First-principles data

RPBE//rev-vdW-DF2 run on layer of adsorbed NH3 on silicon-terminated NbSi2 (10-12), in-plane cell area 1.53 nm² (remark: not checked against measurements) finished: mean adsorption energy per adsorbate (negative if bound) (0.7 per nm²) = -0.46 eV
PBE0-D3(BJ)//ωB97X-D3(BJ) run on gaseous Rh(OH), name: hydroxorhodium (remark: the singlet is spin-contaminated, so the true gap is probably about twice this) finished: electronic energy of the singlet relative to the triplet = 0.28 eV
r²SCAN+rVV10 run on a-Ta2O5 with a surface OH coverage of 4.7 per nm², reaction O-H* + Ru(tmm)(CO)3 → O-Ru(CO)3(tmm·H)* (Ru(tmm)(CO)3 = tricarbonyl(trimethylenemethane)ruthenium), A = 1.27 nm² per cell (remark: this method missed its lab check on barriers; a lower path may exist; one patch of a glass that a learned potential made; the slab has a lower form) finished: activation barrier (from the adsorbed state) = 1.22 eV, transition-state energy (relative to the separated reactants) = 0.26 eV
r²SCAN with a full core hole run on a-InZnO (In:Zn = 1:1), O atom (of a hydroxyl; neighbours Zn at 1.96 Å (which has 4 O), Zn at 2.03 Å (5 O), Zn at 2.07 Å (5 O); H at 1.017 Å; 1.02 Å from the defect) at interstitial H (charge +1; as a hydroxyl; nearest metals Zn at 2.2 Å, Zn at 2.4 Å, Zn at 2.5 Å, In at 2.6 Å and In at 2.7 Å) (remark: such values missed their lab check; a learned potential made the glass; includes a lasting rearrangement of the glass) finished: shift of the onset of the O K-edge absorption (relative to the same atom without the defect) = 1.87 eV, shift of the centroid of the O K-edge absorption (relative to the same atom without the defect) = 0.91 eV
PBE0-D3(BJ) run on gas-phase reaction cyclo[C(CH2CH3)(SiH3)CHCHCHCH] → cyclo[CH(CH2CH3)CHCHCHCH] + SiH2 finished: magnitude of the transition state's imaginary frequency = 997 cm-1, Si-H distance in the transition state (breaking bond) = 1.526 Å, Si-C distance in the transition state (breaking bond) = 2.478 Å, C-H distance in the transition state (forming bond) = 1.545 Å
ωB97M-V/SMD//B3LYP-D4 run on second transition state in the aqueous cleavage of the P-O bond of PO(OH)2-OPO(OH)2 (a cluster model of phosphosilicate glass) by HF with H3O⁺, 3 further explicit waters, etchant at 1 mol/L, its parts already together, associative path; at this point: H transfer finished: P-O Wiberg bond order (bond to the leaving group) = 0.50, intrinsic atomic orbital charge on the central P = 2.28 e, intrinsic atomic orbital charge on the leaving O = -0.96 e
r²SCAN+rVV10 run on Pca2_1 HfO2 (011) slab in vacuum (4 cation layers), [001] polar axis, 1×2 in-plane cell, O²⁻ excess on the positive side and deficit on the negative side of 1 each per 74 Å² cell, sides defined by the as-cut polarization (remark: not checked against measurements; the film left that phase as it relaxed, and what it became depends on the search; the k-mesh can miss a band edge) finished: ionisation energy (polarization's positive face) = 6.62 eV, ionisation energy (polarization's negative face) = 5.82 eV, electron affinity (polarization's positive face) = 2.63 eV, electron affinity (polarization's negative face) = 1.82 eV, theoretical band gap (counting any surface states) = 4.0 eV
RPBE//r²SCAN+rVV10 run on initially unpassivated copper (100) surface with bromine adsorbed to an areal density of 1.0 atoms/nm², reaction 1/2 Br2(g) → Br(surface), surface area of 1.01 nm² per cell (remark: r2SCAN+rVV10 missed its lab check) finished: mean reaction energy (from zero up to this coverage) = -1.52 eV
r²SCAN on HSE06 geometries run on GaInO4Zn [P2/m, no. 10], defect pair of nitrogen substituting for oxygen and nitrogen substituting for oxygen, Ga and Zn ordered in rows, charge +3, spin 1/2, on the O site with 2 Ga and 2 Zn at a mean 1.99 Å and the O site with 1 Ga and 3 In at a mean 2.15 Å, about Cs symmetry, nucleus: O with 1 Zn at 1.94 Å and 3 In at 2.14 to 2.30 Å, 2.76 Å from the atom with the most spin, mean of 2 alike finished: quadrupole coupling eQVzz/h of ¹⁷O = 1.57 MHz, net spin on the atom (in its Voronoi cell) = 0.020 electrons
one-shot HSE06 on r²SCAN+rVV10 orbitals and geometries run on unsupported orthorhombic GeO2(001) film (α-PbO2 type, Pbcn, 3 cation layers), indices based on a 4.3 × 5.3 × 4.8 Å unit cell, bare surfaces (remark: this method missed its lab check; it may have no barrier to the lower form; only metastable; the k-mesh can miss a band edge) finished: ionisation energy (from the bulk band edge, mean of both faces) = 8.77 eV
r²SCAN+rVV10 run on amorphous form of HfF4, reaction HfI* + 3 F* → Hf vacancy + HfF3I(g) at a top Hf atom (originally bonded to 6 F), surface area of 1.39 nm² per cell (remark: not checked against measurements; one site of one small amorphous model) finished: desorption energy of the etch product = 3.01 eV
ωB97M-V/SMD//B3LYP-D4 with 12 explicit outer waters run on acid dissociation [CrO2(O2)(H2O)] ⇌ [CrO2(O2)(OH)]⁻ + H⁺ in water, ligand, in any protonation state: peroxide (remark: this method missed its lab check; the method's mean absolute error on like measurements is 1.6 log units) finished: pKa at 25 °C = 2.0, standard Gibbs energy of reaction at 25 °C = 11.4 kJ/mol
optB88-vdW//r²SCAN+rVV10 run on NH2/NH-terminated amorphous Si3N4 (4.3 NH2/nm², 4.3 NH/nm²), reaction [C5HF6O2]* + Ru(tmm)(CO)3 → [C5HF6O2]Ru(tmm)(CO)2* + CO (Ru(tmm)(CO)3 = tricarbonyl(trimethylenemethane)ruthenium) at a full inhibitor layer of hexafluoroacetylacetone (enol) (bound by Hhfac + NH2* → C5HO2F6* + NH3; 1.7 per nm²), A = 1.16 nm² per cell (remark: not checked against measurements; its edge-sharing tetrahedra may be unusually reactive; one patch of a glass that a learned potential made; the slab has a lower form) finished: transition-state energy (relative to the separated reactants) = 1.36 eV, activation barrier (from the adsorbed state) = 2.05 eV, reaction energy (from the separated reactants to the adsorbed products) = 1.10 eV, reaction energy (from the separated reactants to the separated products) = 1.10 eV
scalar-relativistic r²SCAN run on two-atom system of uncharged Rb and Pb in free space, in the lowest electronic state located finished: highest occupied orbital energy (0.8 Å apart) = -3.02 eV, highest occupied orbital energy (0.9 Å apart) = -2.98 eV, highest occupied orbital energy (1 Å apart) = -3.03 eV, highest occupied orbital energy (1.1 Å apart) = -3.07 eV, highest occupied orbital energy (1.2 Å apart) = -3.06 eV, highest occupied orbital energy (1.3 Å apart) = -3.02 eV
r²SCAN-D4//PBE0-D3(BJ) run on the gas-phase reaction Cu(nacnac)(thf) → Cu(nacnac) + THF, nacnac: N,N'-dimethyl-2,4-pentanediiminato, thf: tetrahydrofuran (remark: this method missed its lab check) finished: bond dissociation enthalpy at 298 K = 47.7 kJ/mol
RPBE run on oxygen vacancy near the a-HfO2/a-InGaZn4O7 interface, 2.9 Å into the amorphous InGaZn4O7 from interface 2, total charge 0, reaction: the O vacancy + H2 → 2 H on its cations (remark: one path at one site in one model; not checked against measurements) finished: reverse barrier = 1.18 eV
r²SCAN+rVV10 with HSE06 band edges run on tungstenite (S2W) [P63/mmc, no. 194], hydrogen substituting for sulfur (remark: such peaks were too low in GaN; this method missed its lab check on levels) finished: emission peak if radiative (hole capture at charge -1) = 0.87 eV
r²SCAN on r²SCAN+rVV10 geometries run on unsupported 5-cation-layer ZrO2 (-111) slab cleaved from the monoclinic P21/c phase, HF uptake: 1 per 44 Å² per face (remark: not checked against measurements) finished: surface energy (mean of both faces, relative to the crystal and free HF at 0 K) = 0.4 J/m2, energy relative to the bulk monoclinic (P21/c) phase and free HF at 0 K = 119.6 meV per cation, energy change from the bare film (per HF taken up, negative if favorable) = -1.962 eV
PBEsol ΔSCF on r²SCAN+rVV10 geometries run on bare NiAl(110) surface, O atom (bonded to C) of intact adsorbed CO, at a coverage of 1.08/nm² (remark: not checked against measurements) finished: core-level O 1s binding-energy shift (relative to O bonded to C in gaseous CO, after adding the adsorbate-free surface's work function) = -5.49 eV
vdW-DF2 run on SiH2Cl2 adsorbate on the clean (110) surface of molybdenum, coverage 0.89 per nm², reacted: split into SiH2 (on Mo) and 2 × Cl (on Mo), 2 Si-Cl bonds opened (remark: the same calculation in r2SCAN+rVV10 missed its lab check; other products may be lower) finished: reactive adsorption energy from the gas (negative if exothermic) = -3.09 eV
r²SCAN-D4//PBE0-D3(BJ) run on gas-phase reaction ZrI4 → ZrI3 + I (remark: not checked against measurements) finished: bond dissociation enthalpy at 298 K = 328.3 kJ/mol
ωB97M-V//ωB97X-D3(BJ) run on gas-phase dissociation LuMe3⁺ → LuMe2⁺ + CH3 (remark: not checked against measurements) finished: dissociation energy at 0 K = 0.78 eV
rev-vdW-DF2 run on AlH/Co(0001) finished: net Bader charge on the adsorbate = 0.94 e, work function change on adsorption (one adsorbate per 0.85 nm²) = -0.08 eV, highest harmonic wavenumber of the adsorbate = 1867 cm-1
optB88-vdW//rev-vdW-DF2 run on dissociation of adsorbed CCHCCHCHCHCO into adsorbed CCHCHCHCCHC and O on Rh(111) (remark: not checked against measurements) finished: reaction energy (each species adsorbed separately) = -0.10 eV